Crystal & System & Theory & Remark & Result \\
\hline
Ga_Al defect 2.1 Å beneath the Al/Ni-terminated (110) surface of NiAl & - & rev-vdW-DF2 & - & height of Ga above the clean surface's top atoms -2.14 Å; displacement of Ga from the lattice site 0.01 Å; distance from Ga to the nearest Ni 2.41 Å; distance from Ga to the nearest Al 2.88 Å; Bader charge of Ga 0.21 e; largest displacement of a host atom 0.02 Å \\
one Ga-for-Si substitution 0.4 Å deep in TaSi2(10-12) with Si termination & - & rev-vdW-DF2 & - & height of Ga above the clean surface's top atoms -0.18 Å; displacement of Ga from the lattice site 0.20 Å; distance from Ga to the nearest Si 2.61 Å; distance from Ga to the nearest Ta 2.80 Å; Bader charge of Ga -0.11 e; largest displacement of a host atom 0.06 Å \\
Ru(0001) with one Ru atom 2.1 Å below the surface replaced by Ga & - & rev-vdW-DF2 & - & height of Ga above the clean surface's top atoms -2.08 Å; displacement of Ga from the lattice site 0.02 Å; distance from Ga to the nearest Ru 2.61 Å; Bader charge of Ga 0.48 e; largest displacement of a host atom 0.04 Å \\
Ga_Ni defect 3.8 Å beneath the Si-terminated (111) surface of NiSi2 & - & rev-vdW-DF2 & - & height of Ga above the clean surface's top atoms -3.68 Å; displacement of Ga from the lattice site 0.13 Å; distance from Ga to the nearest Si 2.50 Å; Bader charge of Ga -0.10 e; largest displacement of a host atom 0.32 Å \\
Ga_Nb defect 1.2 Å beneath the Si-terminated (10-12) surface of NbSi2 & - & rev-vdW-DF2 & - & height of Ga above the clean surface's top atoms -0.54 Å; displacement of Ga from the lattice site 0.72 Å; distance from Ga to the nearest Si 2.73 Å; distance from Ga to the nearest Nb 3.12 Å; Bader charge of Ga 0.21 e; largest displacement of a host atom 0.82 Å \\
one Ga-for-Al substitution 2.8 Å deep in RuAl(100) with Al termination & - & rev-vdW-DF2 & - & height of Ga above the clean surface's top atoms -2.80 Å; displacement of Ga from the lattice site 0.01 Å; distance from Ga to the nearest Ru 2.58 Å; distance from Ga to the nearest Al 2.83 Å; Bader charge of Ga 0.40 e; largest displacement of a host atom 0.02 Å \\
Al/Co-terminated CoAl(110) with one Co atom 0.2 Å below the surface replaced by Ga & - & rev-vdW-DF2 & - & height of Ga above the clean surface's top atoms 0.48 Å; displacement of Ga from the lattice site 0.69 Å; distance from Ga to the nearest Al 2.62 Å; distance from Ga to the nearest Co 2.75 Å; Bader charge of Ga -0.55 e; largest displacement of a host atom 0.17 Å \\
Ga_Co defect 3.0 Å beneath the Co/Si-terminated (100) surface of CoSi & - & rev-vdW-DF2 & metastable, as a structure with a displaced host atom lies lower & height of Ga above the clean surface's top atoms -2.84 Å; displacement of Ga from the lattice site 0.23 Å; distance from Ga to the nearest Co 2.48 Å; distance from Ga to the nearest Si 2.49 Å; Bader charge of Ga 0.33 e; largest displacement of a host atom 0.41 Å \\
Ga_Al defect 2.5 Å beneath the Al/Sc-terminated (111) surface of Al3Sc & - & rev-vdW-DF2 & - & height of Ga above the clean surface's top atoms -2.51 Å; displacement of Ga from the lattice site 0.02 Å; distance from Ga to the nearest Sc 2.80 Å; distance from Ga to the nearest Al 2.85 Å; Bader charge of Ga -0.95 e; largest displacement of a host atom 0.04 Å \\
Ga in place of one Al atom 1.1 Å below the Al-terminated Al3Ti(110) surface & - & rev-vdW-DF2 & - & height of Ga above the clean surface's top atoms -0.99 Å; displacement of Ga from the lattice site 0.12 Å; distance from Ga to the nearest Ti 2.70 Å; distance from Ga to the nearest Al 2.75 Å; Bader charge of Ga -0.82 e; largest displacement of a host atom 0.03 Å \\
Ga_Mo defect 1.5 Å beneath the Si-terminated (110) surface of Mo3Si & Ga relaxes off the site & rev-vdW-DF2 & - & height of Ga above the clean surface's top atoms -0.32 Å; displacement of Ga from the lattice site 1.21 Å; distance from Ga to the nearest Si 2.39 Å; distance from Ga to the nearest Mo 2.64 Å; Bader charge of Ga -0.05 e; largest displacement of a host atom 0.19 Å \\
Ga_Ni in δ-Ni2Si(100) (Ni-terminated, 0.7 Å below the surface) & axes b < a < c, Ga relaxes off the site & rev-vdW-DF2 & - & height of Ga above the clean surface's top atoms 0.47 Å; displacement of Ga from the lattice site 1.15 Å; distance from Ga to the nearest Ni 2.47 Å; distance from Ga to the nearest Si 2.48 Å; Bader charge of Ga 0.25 e; largest displacement of a host atom 0.22 Å \\
Al-terminated θ-CuAl2(001) surface with one Al atom at 4.7 Å depth replaced by Ga & - & rev-vdW-DF2 & - & height of Ga above the clean surface's top atoms -4.70 Å; displacement of Ga from the lattice site 0.02 Å; distance from Ga to the nearest Cu 2.59 Å; distance from Ga to the nearest Al 2.67 Å; Bader charge of Ga -0.25 e; largest displacement of a host atom 0.05 Å \\
Ga in place of one Si atom in the top plane of the Si-terminated MnP-type RhSi(011) surface & axes b < a < c & rev-vdW-DF2 & - & height of Ga above the clean surface's top atoms 0.22 Å; displacement of Ga from the lattice site 0.22 Å; distance from Ga to the nearest Rh 2.48 Å; distance from Ga to the nearest Si 2.62 Å; Bader charge of Ga 0.44 e; largest displacement of a host atom 0.10 Å \\
one gallium atom incorporated on the aluminum sublattice in the outermost plane of the aluminum-terminated (110) face of Al3Ta & - & rev-vdW-DF2 & - & height of Ga above the clean surface's top atoms -0.04 Å; displacement of Ga from the lattice site 0.04 Å; distance from Ga to the nearest Al 2.61 Å; distance from Ga to the nearest Ta 2.81 Å; Bader charge of Ga -0.85 e; largest displacement of a host atom 0.02 Å \\
Ga in place of one Si atom 0.5 Å below the Si-terminated tetragonal MoSi2(112) surface & - & rev-vdW-DF2 & - & height of Ga above the clean surface's top atoms -0.21 Å; displacement of Ga from the lattice site 0.27 Å; distance from Ga to the nearest Si 2.49 Å; distance from Ga to the nearest Mo 2.64 Å; Bader charge of Ga 0.05 e; largest displacement of a host atom 0.09 Å \\
Ga in place of one Ir atom 0.6 Å below the Si-terminated IrSi(011) surface & axes b < a < c, Ga relaxes off the site & rev-vdW-DF2 & - & height of Ga above the clean surface's top atoms 1.01 Å; displacement of Ga from the lattice site 2.05 Å; distance from Ga to the nearest Ir 2.44 Å; distance from Ga to the nearest Si 2.54 Å; Bader charge of Ga 0.41 e; largest displacement of a host atom 0.25 Å \\